DFT results

PBE+D3(BJ) gives trigonal Zr₂Sn₂S₇Se (No. 156) a calculated largest eigenvalue gap in the neighborhood of the Fermi level of 0.385 eV and a calculated HOMO-LUMO gap of 0.385 eV.

DFT-PBE predicts that Ti substituting for Sc (site 3 of 4) in YSc4InN6 (Cm) (1 in 8) has a calculated largest eigenvalue gap in the neighborhood of the Fermi level of 0.549 eV and a calculated HOMO-LUMO gap of 0.000 eV.